Computed values

henmilite Ca2Cu[B(OH)4]2(OH)4 [P-1]
functional: r2SCAN
local magnetic moment on Cu: 0.66 Bohr magnetons

Ba1 Ca2 Cl8 Pu1 [P2/m, #10]
functional: r²SCAN+rVV10
local magnetic moment on Pu: 5.43 Bohr magnetons

Cr1 Fe1 Mg1 O4 [P4_122, #91]
functional: r²SCAN+U
local magnetic moment on Fe: 3.79 Bohr magnetons
local magnetic moment on Cr: -2.35 Bohr magnetons

F6 In1 Zn1 [R-3, #148]
functional: r2SCAN
local magnetic moment on Zn: 0.29 Bohr magnetons

Co2 Fe1 V1 [P4/mmm, #123]
functional: r2SCAN
local magnetic moment on V: -1.50 Bohr magnetons
local magnetic moment on Fe: 2.47 Bohr magnetons
local magnetic moment on Co: 1.20 Bohr magnetons

Ag1 Cd2 F9 K3 [P-3m1, #164]
functional: r2SCAN
local magnetic moment on Ag: 0.54 Bohr magnetons

Ag2 Cl8 Ni1 Sr1 [P2/m, #10]
functional: r²SCAN+U+rVV10
local magnetic moment on Ag: -0.34 Bohr magnetons
local magnetic moment on Ni: 1.58 Bohr magnetons

Co1 F8 Ni3 [C222, #21]
functional: r²SCAN+U
local magnetic moment on Co: 2.64 Bohr magnetons

Eu1 P1 S3 [P2_1/c, #14]
functional: r2SCAN
local magnetic moment on Eu: 6.87 Bohr magnetons

Gd3Ni [Pnma]
functional: r2SCAN
local magnetic moment on Ni: -0.11 Bohr magnetons

Pd1 Rh8 Y3 [R3m, #160]
functional: r2SCAN
local magnetic moment on Pd: 0.08 Bohr magnetons

CsCl-type CoBe
functional: r2SCAN
local magnetic moment on Co: 0.51 Bohr magnetons
local magnetic moment on Be: -0.03 Bohr magnetons